DFT results

| Crystal | Symmetry | System | Theory | Remark | Result |
|---|---|---|---|---|---|
| wurtzite ZnO | P63mc | vacancy of O next to a vacancy of Zn, charge +1, spin 1/2, about C1 symmetry, nucleus: Zn with 4 O at 1.93 to 2.00 Å, 2.0 Å from the atom with the most spin, the lower in isotropic coupling's size of 2 such | DFT-HSE06 | the isotropic part lacks core polarization | isotropic hyperfine coupling constant of ⁶⁷Zn -17.7 MHz; ⁶⁷Zn anisotropic hyperfine constant b (A∥ = a + 2b) -1.65 MHz |
| O3 adsorbed on Ir(211) | - | - | r2SCAN+rVV10//rev-vdW-DF2 | the same calculation in rev-vdW-DF2 missed its lab check on binding energies; a stray imaginary mode, so a lower structure may lie near; some starts fell apart, so it may be short-lived | harmonic ΔG_ads at 200 °C, 10 Pa -2.80 eV; harmonic ΔG_ads at 300 °C, 10 Pa -2.58 eV; harmonic ΔG_ads at 400 °C, 10 Pa -2.35 eV |
| beta-silicon nitride | No. 176 | phosphorus substitutional on silicon neighboring a boron substitutional on silicon (P_Si–B_Si), in its lowest form at each charge | DD-r2SCAN | the pair may not be bound; not checked against measurements | lowest principal value of the defect elastic dipole, q = -2, Fermi energy at the valence-band maximum (expansion positive) -16.4 eV; second-largest principal value of the elastic dipole tensor P_ij at q = -2 with the Fermi level at the valence band edge (positive sign for expansion) -5.9 eV; P_1 in the -2 charge state for E_F = E_v (elastic dipole principal values ordered P_1 ≥ P_2 ≥ P_3, positive for dilatation of the crystal) -1.7 eV |
| zinc-blende Si0.5Ge0.5 | No. 216 | interstitial zinc atom (Zn_i), an ordered alloy, net spin 0 μB at charge +2 and 1 μB at charge +1 | HISS | such values missed their lab check | relaxation energy in charge state +2, from the equilibrium geometry of charge state +1 0.01 eV; S (q = +2, from the q = +1 geometry) 0.51; effective phonon frequency ħΩ for charge state +2 in the +2/+1 configuration coordinate diagram 27 meV; relaxation energy in charge state +1, from the equilibrium geometry of charge state +2 0.01 eV; S (q = +1, from the q = +2 geometry) 0.51; effective phonon frequency ħΩ for charge state +1 in the +2/+1 configuration coordinate diagram 27 meV |
| MoSi2 | I4/mmm | C11b structure, in tension along [110], other stresses relaxed | DFT-r2SCAN | past the first instability in r2SCAN | E_strain at tensile strain ε = 27.5% 687.4 meV/atom |
| interstitial H at the coincidence interface of Al3Sc(111) with two sheets of graphene | - | one solute atom per 0.87 nm², matched at 3:16 surface cells, rotated by 30°, graphene strained by 1.8% and 1.8% | rev-vdW-DF2 | the same calculation in r2SCAN missed its lab check; an idealized interface, with no sites tried inside the graphene | Rice-Wang strengthening energy per solute atom (positive = strengthening, negative = embrittling), solute remaining on the Al3Sc surface 0.02 eV |
| polar Pca2₁ HfO2 containing Ca on 3.12% of cation sites together with compensating O-site vacancies on 1.56% of O sites | - | (111) film at -3% biaxial strain, one quasi-random Hf31CaO63 cell | DFT-PBEsol | not checked against measurements | a-axis lattice parameter 5.165 Å; lattice constant b 4.974 Å; c-axis lattice constant 5.018 Å |
| antipolar orthorhombic (Pbca) HfO2 with Y on 12.5% of the cation sites and compensating vacancies on 3.12% of the O sites, with the dopants filling adjacent cation planes in turn, normal to the polar phase's a axis | - | stress-free, Hf28Y4O62 cell | HSE06 on r2SCAN+rVV10 geometries | not checked against measurements | total energy difference with respect to the polar Pca2_1 polymorph -5.2 meV per formula unit |
| amorphous In-Ga-Zn-O (In:Ga:Zn = 2:2:1) | - | O atom (bonded to 1 In, 1 Ga and 1 Zn; 2.72 Å from the defect) at interstitial H (charge -1; as a hydroxyl; nearest metals Ga at 2.3 Å, In at 2.4 Å, In at 2.4 Å, Zn at 2.5 Å and Ga at 2.5 Å) | HSE06 on r2SCAN geometries | such values missed their lab check; a learned potential made the glass; it may ionize in a larger cell; metals trap two of the electrons, and in HSE06 such forms are almost never as stable as charge +1; the sign means little, as η is near 1 | electric quadrupole coupling constant C_Q of the O-17 nucleus 3.21 MHz |
| ruthenium (Ru) | No. 194 | aluminum solute on a ruthenium site at an edge ⟨a⟩ dislocation on the basal plane, Burgers vector 1/3⟨11-20⟩, line along ⟨1-100⟩, glide plane (0001), one defect per 9.3 Å of line | DFT-PBEsol | - | shortest interatomic distance to Al at the core 2.51 Å; Loewdin partial charge of the aluminum atom at the dislocation core -0.52 e; core-centre distance of the minimum-energy site 2.2 Å; Voronoi excess volume of its most favourable core site before segregation 11.2 % |
| Br loss from SiBr3I* to give SiBr2I* and Br* on the Si-terminated (210) facet of TiSi (axis convention b < c < a) | - | - | r2SCAN+rVV10//rev-vdW-DF2 | the same calculation in rev-vdW-DF2 missed its lab check; it probably has a faster way to split; no saddle, as the path falls straight to the products | barrier along the proposed path, relative to the adsorbed reactant 0.10 eV; apparent barrier along the proposed path, referenced to the gas-phase reactant -0.84 eV |
| reaction of gaseous TiCl4 with 4 SiH2Cl2(g) to give solid TiSi2, 2 SiCl2(g) and 8 HCl(g) | - | - | ωB97M(2) with measured sublimation enthalpies and rev-vdW-DF2's formation energy of the solid | the same calculation in ωB97M-V missed its lab check | reaction enthalpy ΔH at T = 298 K 8.23 eV |
| 4H-silicon carbide | No. 186 | interstitial hydrogen atom neighboring a nitrogen substitutional on carbon (H_i–N_C), on the quasi-cubic site of C, net spin 1 μB at charge +1 and 0 μB at charge 0 | DFT-r2SCAN | one charge is never the lowest (negative U); such energies were too low in their lab check | vertical PL energy, conduction band electron captured by the defect at q = +1 1.77 eV; E_abs for hole photoemission to the valence band from q = +1 (vertical) 0.84 eV |
| Si(100)-2×1 saturated with one NH2 and one H per dimer (NH2 groups aligned on one side of the row) | - | band of the N-H stretch of weakly hydrogen-bonded NH bonded to Mo and Si (one mode per cell) at the reacting site after the step N-H* + MoO2Cl2 → N-MoO2Cl* + HCl, 1.2 nm² cell | DFT-PBEsol | the product may have lower forms | vibrational frequency in the harmonic approximation 2839 1/cm |
| dissociative electron ionisation of an isolated SiH2(NSi2H6) molecule giving neutral SiH(NSi2H6), H⁺ and 2 outgoing electrons | - | - | B2GP-PLYP-D3(BJ)//ωB97X-D3(BJ) | not checked against measurements | thermodynamic threshold energy at 0 K 15.89 eV |
| AlH2(N(CH3)3)* → AlH(N(CH3)3)* + H* on Al/Co-terminated CoAl(110) | - | - | harmonic transition-state theory on RPBE//rev-vdW-DF2 | - | log₁₀(k_−1/s⁻¹), reverse step, per site with θ = 1 for each reacting adsorbate, T = 300 °C 9.6 |